First-principles data

At the WC level, ordered Al2.5In0.5NAs2 (space group P3m1, trigonal) shows an average DOS within approximately ±0.4 eV of the Fermi level of 0.114 states/eV per atom. At the DD-r2SCANH level, MoSSe (space group P3m1, trigonal) shows a calculated min. direct gap of 1.433 eV.